First-principles data

Zn₂SeS (space group I-42d, #122), light: 405, lifetime: 1, gap: HSE06, bands: semilocal | a photovoltaic cell's simulation (drift-diffusion, with HSE06's gap and AMSET on r2SCAN's bands) | power conversion efficiency under 405 nm laser illumination 66.9 % | open-circuit photovoltage under laser excitation at 405 nm 2.37 V | J_sc/P_in (405 nm laser) 324 mA/W | fill factor under 405 nm laser illumination 87 %
SbI₂Cl (space group P2₁, #4) | a photovoltaic cell's simulation (drift-diffusion, with HSE06's gap and AMSET on r2SCAN's bands) | power conversion efficiency under 405 nm laser illumination 43.9 % | fill factor under 405 nm laser illumination 75 % | J_sc/P_in (405 nm laser) 304 mA/W | open-circuit photovoltage under laser excitation at 405 nm 1.92 V
ZnCdS₂ (space group Pmn2₁, #31) | a photovoltaic cell's simulation (drift-diffusion, with HSE06's gap and AMSET on r2SCAN's bands) | power conversion efficiency under 405 nm laser illumination 59.0 % | fill factor under 405 nm laser illumination 88 % | J_sc/P_in (405 nm laser) 323 mA/W | open-circuit photovoltage under laser excitation at 405 nm 2.06 V
Cu₂CaO₂ (space group I4₁/amd, #141), light: 405, lifetime: 1, gap: HSE06, bands: semilocal | a photovoltaic cell's simulation (drift-diffusion, with HSE06's gap and AMSET on r2SCAN's bands) | power conversion efficiency under 405 nm laser illumination 62.5 % | open-circuit photovoltage under laser excitation at 405 nm 2.26 V | J_sc/P_in (405 nm laser) 322 mA/W | fill factor under 405 nm laser illumination 86 %